First-principles data

r2SCAN predicts that La<sub>2</sub>RhIrB<sub>2</sub>N<sub>2</sub> (P-4m2, #115) has a C<sub>11</sub> of 255 GPa, a C<sub>12</sub> of 145 GPa, a C<sub>13</sub> of 136 GPa, a C<sub>33</sub> of 315 GPa, a C<sub>44</sub> of 72.3 GPa and a C<sub>66</sub> of 118 GPa.

r2SCAN gives KLi<sub>4</sub>Pd<sub>3</sub>F<sub>12</sub> (Im-3, #204) an EFG tensor eigenvalue V<sub>zz</sub> for K of 0.00 ×10²¹ V/m², an EFG tensor eigenvalue V<sub>zz</sub> for Li of 0.03 ×10²¹ V/m², an EFG tensor eigenvalue V<sub>zz</sub> for F of 13.9 ×10²¹ V/m² and a (V<sub>xx</sub> − V<sub>yy</sub>)/V<sub>zz</sub> at the F site of 0.14.

r2SCAN predicts that SrNiSnGe2 (I4mm) has a N(E<sub>F</sub>) with SOC of 0.37 per eV per atom.

r2SCAN predicts that YNb<sub>3</sub>(PO<sub>4</sub>)<sub>6</sub> (R3, #146) has an enthalpy of formation of -2.72 eV atom⁻¹.

r²SCAN+rVV10 gives NaAgRuBr<sub>6</sub> (P-31c, #163) an EFG tensor eigenvalue V<sub>zz</sub> for Ru of 18.0 ×10²¹ V/m², a (V<sub>xx</sub> − V<sub>yy</sub>)/V<sub>zz</sub> at the Ru site of 0.08, an unsigned quadrupole coupling constant (QCC) of Ru of 200 MHz, a highest zero-field quadrupole resonance frequency of the Ru nuclei of 59.8 MHz, an EFG tensor eigenvalue V<sub>zz</sub> for Br of 38.6 ×10²¹ V/m² and a (V<sub>xx</sub> − V<sub>yy</sub>)/V<sub>zz</sub> at the Br site of 0.43.

r2SCAN gives Ba<sub>2</sub>Sr(PO<sub>4</sub>)<sub>2</sub> (R-3m, #166) an incompressibility of 83 GPa.

r2SCAN predicts that BaLa<sub>2</sub>Zn<sub>3</sub> (P4/mmm, #123) has an incompressibility of 39 GPa.

r²SCAN+U gives Sr3PuO6 (R-3) an average Bader volume of Sr of 17.9 Å³, an average Bader volume of Pu of 14.1 Å³ and an average Bader volume of O of 17.5 Å³.

r2SCAN gives tin-119 Mössbauer spectra of BaSrInSn (Amm2, #38) a δ(Sn) relative to CaSnO<sub>3</sub> or SnO<sub>2</sub> of 1.94 mm/s, a ΔE<sub>Q</sub>(Sn) of -0.74 mm/s, an EFG tensor eigenvalue V<sub>zz</sub> for Sn of 8.32 ×10²¹ V/m² and a (V<sub>xx</sub> − V<sub>yy</sub>)/V<sub>zz</sub> at the Sn site of 0.66.

r2SCAN gives Ta<sub>3</sub>GeB (Cmcm, #63) a real part of the dielectric constant at a wavelength of 633 nm of 1.7 and an Im(ε) at 633 nm of 21.

r²SCAN+rVV10 gives RbK2Sn2Cl7 (Imm2) a m*<sub>h</sub>,a of 0.31 m_e and a m<sub>h</sub>* along c of 1.4 m_e.

r²SCAN+rVV10 gives La4N3 (R-3m) a C<sub>11</sub> of 145 GPa, a C<sub>12</sub> of 51.9 GPa, a C<sub>13</sub> of 37.6 GPa, a C<sub>33</sub> of 117 GPa, a C<sub>44</sub> of 8.8 GPa and a C<sub>14</sub> of 0.5 GPa.

r2SCAN predicts that TiV4Si3 (I4/mcm) has a C<sub>11</sub> of 347 GPa, a C<sub>12</sub> of 52.1 GPa, a C<sub>13</sub> of 50.6 GPa, a C<sub>33</sub> of 258 GPa, a C<sub>44</sub> of 86.1 GPa and a C<sub>66</sub> of 120 GPa.

r2SCAN gives AgZn<sub>2</sub>Al<sub>3</sub> (Cmc2<sub>1</sub>, #36) a maximum ρλ over the transport axes of 26.1 ×10⁻¹⁶ Ω m².

r2SCAN gives La<sub>4</sub>RhPt (P2<sub>1</sub>/m, #11) a number of 5d electrons per platinum atom in filled states of 8.8 and a centroid of the occupied Pt 5d PDOS (E<sub>F</sub> = 0) of -3.62 eV.

r2SCAN predicts that La<sub>2</sub>Pt<sub>6</sub>Si (P-3m1, #164) has an absorption cross section per unit volume of a small sphere in water from 400 to 700 nm of 13 μm²/μm³ and an absorption cross section per unit volume of a small sphere in water from 700 to 1350 nm of 5.0 μm²/μm³.

r²SCAN + SOC predicts that Cs2Sb2O5 (P1) has a SOC-induced valence-band spin splitting of 30 meV, a conduction band spin-splitting energy of 0.00 meV and a CB spin-splitting coefficient α of 0.13 eV Å.

r2SCAN gives Sr3ZnSb2O9 (P-3m1) a bulk-to-shear modulus ratio of 1.92, a longitudinal elastic wave velocity (v<sub>l</sub>) of 6.43 km s⁻¹, a v<sub>t</sub> of 3.57 km s⁻¹, a mean sound speed of 3.97 km s⁻¹, a Debye temperature θ<sub>D</sub> of 505 K and a κ<sub>ph</sub>,min of 1.4 W/m-K.

r2SCAN predicts that BaNi<sub>2</sub>Al<sub>5</sub> (Immm, #71) has an average Ba Bader charge of 1.13 e, an average Ni Bader charge of -3.37 e and an average Al Bader charge of 1.12 e.

r2SCAN gives Au<sub>3</sub>In (I4/mmm, #139) a plasma energy ħω_p of 8.13 eV, a Fermi velocity v<sub>F</sub> (rms) of 12.9 ×10⁵ m/s, a figure of merit ρ<sub>0λ</sub> of 9.86 ×10⁻¹⁶ Ω m², a smallest principal plasma frequency of 7.58 eV, a largest principal value of ω<sub>p</sub> of 8.39 eV and a product of resistivity and electron mean free path along the most favourable axis of 9.39 ×10⁻¹⁶ Ω m².

r2SCAN gives Ba<sub>2</sub>MgIn<sub>3</sub>Sn<sub>4</sub> (P-4m2, #115) a modulus of rigidity (G) of 13.2 GPa, a modulus of elasticity of 35.6 GPa, a negative ratio of transverse to axial strain of 0.35, a calculated density of 5.95 g/cm³, a modulus of hydrostatic compression of 40.6 GPa and a universal elastic anisotropy index of 1.6.

r2SCAN predicts that Sc3Ni2Ge4 (C2/m) has an interband ε<sub>2</sub> averaged over 800–2500 nm of 28.

r2SCAN predicts that Pd<sub>3</sub>Cu (Imm2, #44) has an average Pd Bader charge of -0.09 e and an average Cu Bader charge of 0.28 e.

r²SCAN shifted to the HSE06 gap predicts that FrOCN (Ima2) has a RI (long-wavelength limit) of 1.63, an ion-clamped dielectric constant of 2.66, a real part of the complex refractive index at 589 nm of 1.65, a long-wavelength Δn of 0.140, a birefringence Δn at 589 nm of 0.149 and an Abbe number of 53.